{"compound": "T-La2CuO4", "space_group": "I4/mmm", "method": "r2SCAN", "remark": "has imaginary modes", "largest imaginary phonon frequency [1/cm]": -97, "maximum phonon frequency [1/cm]": 720, "zone-center wavenumber ν_LO of the highest longitudinal mode [1/cm]": 720}
{"compound": "yttrium digermanate", "space_group": "C2/m, No. 12", "method": "r2SCAN", "remark": "has imaginary modes", "largest imaginary phonon frequency [1/cm]": -55, "maximum phonon frequency [1/cm]": 1005, "zone-center wavenumber ν_LO of the highest longitudinal mode [1/cm]": 1005}